Calculated properties

Task: estimate the PBEsol on HSE06 geometries result for Al on Ti's site next to a vacancy of O in rutile TiO2 (P42/mnm) (charge 0, spin 1/2, about C1 symmetry, nucleus: Ti with 6 O at 1.99 to 2.08 Å, with the most spin) (remark: hardly checked against measurements for such a metal; much of the isotropic part may be the PAW potential's error; the orbital term is left out, and may be large).
Answer: isotropic part of the ⁴⁷Ti hyperfine tensor 13.7 MHz